First-principles data

According to r2SCAN, BaGa2B2O7 (space group Cmcm) has a distance to the convex hull of 0.0 meV atom⁻¹, a cohesive energy (E_coh) of 5.90 eV per atom and a crystal density of 4.59 g/cm3.